First-principles data

| formula | symmetry | system | method | remark | result |
|---|---|---|---|---|---|
| clean Co(0001) | - | B atom (in BH2; bonded to 2 H, and to 3 Co of the surface) of the adsorbed product of the step BH3 → BH2* + H*, coverage 1.19 per nm² | PBEsol ΔSCF on r²SCAN+rVV10 geometries | not checked against measurements; the product may have lower forms | core-level B 1s binding-energy shift (relative to B bonded to 3 H in gaseous BH3, after adding the adsorbate-free surface's work function) -4.67 eV |
| hafnon (HfSiO$_4$) | - | boron atom occupying a silicon lattice site adjacent to an yttrium atom occupying a hafnium lattice site, charge 0, atom: B with 4 O at 1.38 to 1.54 Å, part of the defect | r²SCAN ΔSCF | such values missed their lab check, which had only other elements | core-level B 1s binding-energy shift (relative to B on Si's site at charge -1) 1.09 eV; initial-state part of the B 1s shift (relative to B on Si's site at charge -1) 0.90 eV; final-state (screening) part of the B 1s shift (relative to B on Si's site at charge -1) 0.19 eV |
| clean Al(111) | - | B atom (in BCl2; bonded to 2 Cl, and to 2 Al of the surface) of the adsorbed product of the step BCl3 → BCl2* + Cl*, coverage 0.91 per nm² | RPBE ΔSCF on r²SCAN+rVV10 geometries | not checked against measurements; the product may have lower forms | core-level B 1s binding-energy shift (relative to B bonded to 3 Cl in gaseous BCl3, after adding the adsorbate-free surface's work function) -6.13 eV |
| wurtzite BeO | P6$_3$mc | boron atom occupying a beryllium lattice site, charge -1, atom: B with 3 O at 1.53 to 1.56 Å and 2 Be at 1.84 to 1.85 Å, part of the defect | r²SCAN ΔSCF | such values missed their lab check, which had only other elements | core-level B 1s binding-energy shift (relative to B on Be's site at charge +1) -4.78 eV; initial-state part of the B 1s shift (relative to B on Be's site at charge +1) -4.22 eV; final-state (screening) part of the B 1s shift (relative to B on Be's site at charge +1) -0.56 eV |
| h-BN | P63/mmc | B on N's site next to C on N's site, at the measured lattice, charge +1, atom: B with 3 B at 1.55 to 1.90 Å and 1 C at 1.68 Å, part of the defect | HSE06 ΔSCF on r²SCAN geometries | such values missed their lab check, which had only other elements | core-level B 1s binding-energy shift (relative to the perfect crystal) -0.11 eV |
| GaN | - | boron atom occupying a gallium lattice site adjacent to a tin atom occupying a gallium lattice site, charge +1, atom: B with 4 N at 1.63 to 1.69 Å, part of the defect | PBEsol ΔSCF on r²SCAN geometries | such values missed their lab check, which had only other elements | core-level B 1s binding-energy shift (relative to B on Ga's site at charge 0) 0.44 eV |
| GaAs | - | boron atom occupying a gallium lattice site adjacent to a copper atom occupying a gallium lattice site, charge -2, atom: B with 4 As at 2.14 to 2.18 Å, part of the defect | HSE06 ΔSCF on r²SCAN geometries | such values missed their lab check, which had only other elements; one k-point can split like atoms by about 0.3 eV | core-level B 1s binding-energy shift (relative to B on Ga's site at charge 0) -0.60 eV |
| bare Pd(111) | - | B atom (in B2H5; bonded to 3 H and B, and to 2 Pd of the surface; one of 2 alike) of reacted B2H6 (split into B2H5 (on Pd) and H (on Pd)), coverage 0.95 per nm² | RPBE ΔSCF on r²SCAN+rVV10 geometries | not checked against measurements; other products may be lower | core-level B 1s binding-energy shift (relative to B bonded to 4 H and B in gaseous B2H6, after adding the adsorbate-free surface's work function) -2.94 eV |